Formula & Symmetry & System & Method & Remark & Result \\
\hline
initially bare Si0.5Ge0.5(100), with buckled dimers (p(2×2)), after adsorbing 4.9 F per nm² & - & 1.23 nm² surface cell & r²SCAN+rVV10 & a rebuilt layer, which a real surface needn't reach; one random arrangement of the alloy; this method missed its lab check on level shifts & vacuum potential energy step change from the unmodified surface, relative to the deep-slab potential 0.74 eV \\
amorphous SiO2 with 4.1 OH per nm², carrying the product of Ru(chd)(CO)3 → Ru(chd)(CO)2* + CO & - & reaction Ru(chd)(CO)2* + H2 → Ru(chd)(CO)2(H2) (which leaves the surface), 1.45 nm² cell, gas at 10 Pa & transition-state theory on HSE06-D3(BJ)//r²SCAN+rVV10 & not checked against measurements; a higher saddle may lie on the way; one patch of a glass that a learned potential made; the precursor's own reaction is doubtful; the slab has a lower form & log₁₀ of the net reaction rate per surface site (s⁻¹) at 150 °C, side reactions ignored 1.7; log₁₀ of the net reaction rate per surface site (s⁻¹) at 250 °C, side reactions ignored 2.2; log₁₀ of the net reaction rate per surface site (s⁻¹) at 350 °C, side reactions ignored 2.6; log₁₀ of the net reaction rate per surface site (s⁻¹) at 450 °C, side reactions ignored 2.9 \\
amorphous In-Zn oxide (In:Zn = 1:3) & - & O atom (bonded to 4 Zn at 1.87 to 2.40 Å), defect-free, quenched sample 4 & HSE06 on r²SCAN geometries & such values missed their lab check; a learned potential made the glass; the sign means little, as η is near 1 & ¹⁷O quadrupole coupling C_Q (eQV_zz/h) -2.77 MHz \\
Ge-Ge bond cleavage by H$_{3}$PO$_{4}$ in the germanium cluster model Ge(GeH$_{3}$)(OH)$_{2}$-GeH$_{3}$ in water & - & plus 3 explicit H2O, etchant conc. 1 M, proceeding directly with no adduct on a path other than the lowest found & PBE0-D3(BJ)/SMD//B3LYP-D4 & this method missed its lab check; ωB97M-V's barriers for Ge and SiGe are far above those from measured etch rates & Δ‡G at 25 °C (greatest increase from the reactants or any preceding local minimum) 138.5 kJ mol⁻¹ \\
gaseous SnH3Ph & - & name: trihydrido(phenyl)tin & binary-encounter-Bethe (BEB) theory on Hartree-Fock orbitals with an ωB97M-V threshold & not checked against measurements & total ionisation cross section σ$_{ion}$ for 10 eV electrons 0.311 Å²; total ionisation cross section σ$_{ion}$ for 12 eV electrons 1.11 Å²; total ionisation cross section σ$_{ion}$ for 15 eV electrons 3.24 Å²; total ionisation cross section σ$_{ion}$ for 20 eV electrons 7.10 Å²; total ionisation cross section σ$_{ion}$ for 30 eV electrons 12.6 Å²; total ionisation cross section σ$_{ion}$ for 50 eV electrons 16.8 Å² \\
amorphous Ga-Zn mixed oxide with a molar Ga-to-Zn ratio of 1:2 & - & Ga atom (bonded to 4 O; 3.69 Å from the defect) at interstitial H (charge +1; as a hydroxyl; nearest metals Ga at 2.4 Å, Zn at 2.5 Å, Zn at 2.6 Å, Ga at 2.8 Å and Zn at 3.1 Å) & DFT (r2SCAN) & not checked against measurements; a learned potential made the glass; without the cell's charged background, about 0.2 eV higher per unit of positive charge; with the core hole its sign may differ & initial-state Ga 1s core-level binding energy shift relative to the Ga average in the defect-free film 0.35 eV; initial-state chemical shift of the Ga 1s XPS binding energy from the same atom's defect-free value 0.16 eV \\
low-density amorphous InGaZnO$_{4}$ (5.53 g/cm³) & - & O atom (bonded to 1 In and 2 Ga; to 2 In and 1 Ga without the defect; 2.68 Å from the defect) at interstitial H (charge -1; as H on metal; nearest metals Ga at 1.6 Å, Zn at 1.7 Å, Ga at 3.1 Å, Ga at 3.1 Å and Ga at 3.1 Å) & DFT (r2SCAN) & not checked against measurements; a learned potential made the glass; usually not the lowest form at this charge; without the cell's charged background, about 0.2 eV higher per unit of positive charge; with the core hole its sign may differ & initial-state O 1s core-level binding energy shift relative to the O average in the defect-free film -0.20 eV; initial-state chemical shift of the O 1s XPS binding energy from the same atom's defect-free value 0.23 eV \\
wurtzite GaN alloyed with Mg and Si at 16.7% and 16.7% of the cation sites, respectively & - & stress-free, Ga$_{32}$Mg$_{8}$Si$_{8}$N$_{48}$ SQS supercell, one configuration & DFT-PBEsol & not checked against measurements & k_t² 2.4 % \\
SiClF2 adsorbed on Si-terminated NbSi2(10-12) & - & - & RPBE//rev-vdW-DF2 & the same calculation in rev-vdW-DF2 missed its lab check & E$_{f}$ (vs. HF(g), SiH$_{4}$(g), HCl(g), H$_{2}$(g)) -2.98 eV \\
aluminum nitride & P6$_{3}$mc, no. 186 & 30° Shockley partial dislocation on the basal plane, Burgers vector 1/3⟨1-100⟩, line along ⟨11-20⟩, glide plane (0001), core structure: Al core: glide set, with its core atoms paired along the line; N core: glide set, unreconstructed, dipole array with cores 14 Å apart & HSE06 on r²SCAN geometries & this method missed its lab check; the cell has little or no gap, so it may not be converged & highest occupied electronic state of the two cores, referenced to the bulk valence band edge (bulk E$_{g}$ = 5.59 eV) 2.00 eV; lowest unoccupied level relative to the bulk VBM (over both cores, bulk band gap 5.59 eV) 2.23 eV \\
O_ad on free-standing ML InSe & - & - & r²SCAN+rVV10+SOC & the same atoms are lower as another defect; such values missed their lab check & trap level E$_{t}$ − E$_{v}$ (2+/+) -1.06 eV; trap depth E$_{c}$ − E$_{t}$ (2+/+) 3.11 eV; charge-state transition energy E(+2/+1) on the absolute vacuum scale -7.30 eV; trap level E$_{t}$ − E$_{v}$ (+/0) -0.29 eV; trap depth E$_{c}$ − E$_{t}$ (+/0) 2.34 eV; charge-state transition energy E(+1/0) on the absolute vacuum scale -6.54 eV \\
complex between the products SiF(OCH$_{3}$)$_{2}$(CH$_{2}$CH$_{2}$CH$_{3}$) and Si(OCH$_{3}$)(OSiH$_{3}$)$_{3}$ of the gas-phase reaction of Si(OCH$_{3}$)$_{3}$(CH$_{2}$CH$_{2}$CH$_{3}$) with SiF(OSiH$_{3}$)$_{3}$ & - & singlet; second reactant: a molecular model of a fluoride; surface modeled: silica & PW6B95-D3(BJ)//ωB97X-D3(BJ) & not checked against measurements & H(298 K) − ΣH(free reactants, 298 K) -40.0 kJ mol⁻¹ \\
formation of [Cu(C$_{2}$H$_{3}$O$_{2}$)(H$_{2}$O)] and 3 H$_{2}$O from [Cu(H$_{2}$O)$_{4}$]⁺ and C$_{2}$H$_{3}$O$_{2}$⁻ in aqueous solution & - & ligand, in any protonation state: acetate & LC-ωPBE-D3(BJ)/SMD//B3LYP-D4 with no outer waters & the same calculation in ωB97M-V/SMD missed its lab check; the method's mean absolute error on like measurements is 8.8 log units & log10 of the stability constant at 25 °C 8.8 \\
CH$_{2}$CNH(a) → CH$_{2}$CN(a) + H(a) on NiSi(111)-Ni/Si & - & - & RPBE//rev-vdW-DF2 & not checked against measurements & energy change of the surface reaction, each species adsorbed on its own -0.09 eV \\
5-layer stack of WS2 in AbA CaC AbA BcB CbC stacking & - & stacking listed bottom to top, anions in uppercase & rev-vdW-DF2 & not checked against measurements & out-of-plane distance between the interfacial atomic planes of layers 1 and 2 from the bottom 3.051 Å; out-of-plane distance between the interfacial atomic planes of layers 2 and 3 from the bottom 3.050 Å; out-of-plane distance between the interfacial atomic planes of layers 3 and 4 from the bottom 3.050 Å; out-of-plane distance between the interfacial atomic planes of layers 4 and 5 from the bottom 3.056 Å \\
perovskite SrTiO$_{3}$:La,Al (4 La_Sr + 4 Al_Ti per 8 f.u.) & - & one quasi-random cell, stress-free, space group Cc, pseudocubic axes a ≤ b ≤ c, single domain at 0 K and fixed strain & DFT-PBEsol & the same calculation in r2SCAN+rVV10 missed its lab check; omits the quantum motion that keeps real SrTiO3 non-polar & effective k value along a over ±1 MV/cm 47.1; change in a-axis polarization from 0 to 1 MV/cm for the field polarity with the smaller response 4.07 μC cm⁻²; energy storage density at 1 MV/cm along the a axis, in the stiffer sense 2.02 J/cm³; induced polarization along the a axis at 1 MV/cm for the softer field polarity 4.10 μC cm⁻²; a-axis stored energy density U at 1 MV/cm for the softer polarity 2.04 J/cm³ \\
dimolybdenum nitride & I4$_{1}$/amd, no. 141 & Ta$_{Mo}$ center & PBEsol on r²SCAN geometries & not checked against measurements; the host's order may not be its lowest; the perfect host can distort, which makes this less sure & heat of solution of tantalum (references: bulk Ta and bulk Mo) -1.05 eV \\
amorphous Si3N4 with 4.3 NH2 and 4.3 NH per nm² & - & reaction N-H* + Hf(NMe2)4 → N-Hf(NMe2)3* + HNMe2 (Hf(NMe2)4 = tetrakis(dimethylamido)hafnium) at a full inhibitor layer of dichlorodimethylsilane (bound by SiMe2Cl2 + H* → SiC2H6Cl* + HCl; 2.6 per nm²), 1.16 nm² cell, gas at 10 Pa & transition-state theory on r²SCAN+rVV10 & not checked against measurements; its edge-sharing tetrahedra may be unusually reactive; one patch of a glass that a learned potential made; the slab has a lower form; with estimated vibrations & log₁₀ of the net reaction rate per surface site (s⁻¹) at 150 °C, side reactions ignored -19.0; log₁₀ of the net reaction rate per surface site (s⁻¹) at 250 °C, side reactions ignored -16.6; log₁₀ of the net reaction rate per surface site (s⁻¹) at 350 °C, side reactions ignored -15.0 \\
wurtzite InN, 180° domain wall, (11-20) wall plane & - & armchair boundary between domains of opposite polarity & DFT-PBEsol & not checked against measurements; one structure has almost no gap & domain wall energy 239 mJ/m²; E$_{a}$ for one-step motion of the whole domain wall, per unit area 201.7 mJ/m² \\
alpha-alumina & R-3c, no. 167 & Ta$_{i}$ center, Δμ$_{i}$ = 0 for all elements, relative to the elemental phases & r²SCAN with HSE06 band edges & a lower state may be missing; the guest may have taken a host atom's site; an unsure finite-size correction; not checked against measurements & formation energy for E$_{F}$ in the middle of the band gap 8.07 eV; preferred defect charge q with the electron chemical potential at mid-gap 4 e \\
clean Ir(111) & - & C atom (in C9H15Pt; bonded to H, 2 C and Pt, and to Ir of the surface; one of 2 alike) of the adsorbed product of the step Pt(MeCp)Me3 → C9H15Pt* + H* (Pt(MeCp)Me3 dissociates at a C-H bond of the ring's methyl), surface coverage 0.98 nm⁻² & RPBE ΔSCF on r²SCAN+rVV10 geometries & its lab check passed, but had no case like this; the product may have lower forms & binding energy E$_{b}$ of the carbon 1s level with respect to the Fermi energy after calibration to one experimental line 284.66 eV \\
ZnO, layered hexagonal structure, planar layers (constrained) & - & epitaxial constraint: wurtzite-phase (0001), biaxial strain -1% & DFT (r2SCAN) & not checked against measurements & energy referenced to the wurtzite film 306.3 meV per formula unit \\
amorphous WO$_{3}$ with 4.1 OH/nm² (model of the native oxide on W) & - & reaction MoOCl4 → MoOCl3* + Cl*, in-plane cell area 1.46 nm², pressure of the gas 10 Pa & transition-state theory on HSE06-D3(BJ)//r²SCAN+rVV10 & r2SCAN+rVV10 missed its lab check on sticking probabilities; one patch of a glass that a learned potential made; the product can fall back, so it assumes a further step that takes 1 s; with estimated vibrations & log₁₀ of the net reaction rate per surface site (s⁻¹) at 150 °C, side reactions ignored -1.3; log₁₀ of the net reaction rate per surface site (s⁻¹) at 250 °C, side reactions ignored -3.8; log₁₀ of the net reaction rate per surface site (s⁻¹) at 350 °C, side reactions ignored -5.4; log₁₀ of the net reaction rate per surface site (s⁻¹) at 450 °C, side reactions ignored -6.7 \\
copper & Fm-3m, no. 225 & Ni_Cu-O_i pair, 108-site cell, d$_{pair}$ = 1.87 Å, 4 host neighbors in common, CN(O–Cu) = 5 & DFT (r2SCAN) & not checked against measurements & pair binding energy (positive when binding is favorable) 0.088 eV \\